compound; space group; functional; mean separation ⟨d⟩ between indium and its 8 closest neighbors [Å]
Mg3Hf3Cu3Zn2In; Imm2; PBEsol; 2.864